When KRbI₂O₄F₄ in P2₁, no. 4 is calculated with r²SCAN+rVV10, the ε(0) is 7.
When SrBrCl in Pnma, no. 62 is calculated with r²SCAN+rVV10, the V/N is 27 Å³ per atom.
We ran r2SCAN on Sn₂CdBr₆ in C2/m, no. 12 and found that its high-frequency dielectric constant is 5.25.
When TiGeO4 in P21/c is calculated with r²SCAN, of the electrons alone, at long wavelengths, the optical index n is 2.358 and the optical birefringence is 0.162.
When MnNaAs in P4/nmm, no. 129 is calculated with r²SCAN+rVV10, the effective hole mass mh* along the direction of largest mass is 10.54 m_0, the splitting between the top two valence bands at the VBM is 0.00 eV, the closest approach in energy of the next band to the lowest conduction band in the vicinity of the CBM is 0.00 eV and the smallest energy separation to the next band among states near the valence band maximum is 0.00 eV.
When ZnRa₂TeO₆ in Fm3̄m, no. 225 is calculated with r2SCAN, the V/N is 14 Å³ per atom.
When Cd₅B₃O₉F in Cm, no. 8 is calculated with r2SCAN, the D_calc is 5.82 g/cc, the decomposition energy (negative if stable) is 1 meV/atom and the cohesive energy per atom is 4.77 eV atom⁻¹.
When ZnZr₃ in P4/mmm, no. 123 is calculated with PBEsol with the coupling to phonons, the Sommerfeld constant γ is 16.97 mJ/(mol K²).
We ran PBEsol, harmonic on Au₅Ca in P6/mmm, no. 191 (element: Ca) and found that its softest optical mode frequency at q = 0 in GGA-PBEsol (negative if unstable) is 31 1/cm, its ω_max(Γ) (PBEsol, no NAC) is 201 1/cm, its min ωph(q) over cell-doubling q (PBEsol, < 0 if imaginary) is 14 1/cm, its most negative phonon frequency (PBEsol, 0 if no imaginary modes) is 0 1/cm, its maximum phonon frequency (PBEsol) is 213 1/cm and its mean vibrational frequency calculated with the PBEsol functional is 94 1/cm.
We ran HSE06 on potassium octafluorotantalate (K₃TaF₈) in P6₃mc, no. 186 and found that its high-frequency dielectric constant is 2.02, its frequency of the lowest Γ-point optical mode is 31 1/cm and its maximum zone-center phonon frequency with LO-TO splitting is 640 1/cm.
We ran r2SCAN on SnLi₂GeO₄ in Cm, no. 8 and found that its formation energy per atom is -1.9 eV atom⁻¹.
We ran PBEsol, at 300 K with vibrations on Ni₂H₃ in P3̄m1, no. 164 and found that its vibrationally corrected PBEsol equilibrium volume at room temperature is 5.95 Å³ per atom.
When ReO₂N in Cmcm, no. 63 is calculated with r²SCAN+rVV10, the D_calc is 6.18 g/cc, the decomposition energy (negative if stable) is 321 meV/atom and the cohesive energy per atom is 5.58 eV atom⁻¹.
We ran r²SCAN+rVV10 on LaKSe₂ in R3̄m, no. 166 and found that its D_calc is 4.38 g/cc, its decomposition energy (negative if stable) is -104 meV/atom and its cohesive energy per atom is 4.74 eV atom⁻¹.
When CaPoI in P4/nmm, no. 129 is calculated with r²SCAN+rVV10, from the optical spectrum, the free-carrier plasma energy is 5.07 eV.
When Au₂Sr in P6/mmm, no. 191 is calculated with r²SCAN+rVV10, for the best-conducting or the mean polarisation, the lowest plasmon excitation energy (polarization-averaged or polarized along the best-conducting direction) is 2.87 eV.
We ran phonons alone in r²SCAN, at 300 K on ZrAsTe in P4/nmm, no. 129 and found that its electronic mean free path ℓ at room temperature calculated with r²SCAN is 11.3 nm.
When Ni₃Si₅P in P3m1, no. 156 is calculated with r2SCAN, the V/N is 13 Å³ per atom.
We ran r²SCAN+rVV10 on BaGeSe₃ in Cmc2₁, no. 36 and found that its min. optical phonon freq. is -34 1/cm and its maximum zone-center phonon frequency with LO-TO splitting is 326 1/cm.
We ran r²SCAN+rVV10 on TaHg₂AgF₆ in P3̄1m, no. 162 and found that its magnetization M is 0.0 μ_B/atom.
When ZrAl₂Te₄Cl₂ in P3̄m1, no. 164 is calculated with r²SCAN+D4, the V/N is 32 Å³ per atom.
We ran GW (G₀W₀@r²SCAN) on calcium bismuthide (Ca₃Bi₂) in P3̄m1, no. 164 (start: r²SCAN) and found that its calculated electronic band gap is 1.4 eV.
When rhenium sulfide selenide (ReSeS) in F4̄3m, no. 216 is calculated with r²SCAN+rVV10, the effective hole mass mh* along the direction of largest mass is 0.61 m_0, the splitting between the top two valence bands at the VBM is 0.00 eV, the closest approach in energy of the next band to the lowest conduction band in the vicinity of the CBM is 0.43 eV and the smallest energy separation to the next band among states near the valence band maximum is 0.00 eV.
When AgLi₂P in F4̄3m, no. 216 is calculated with HSE06, the magnetization M is 0.0 μ_B/atom.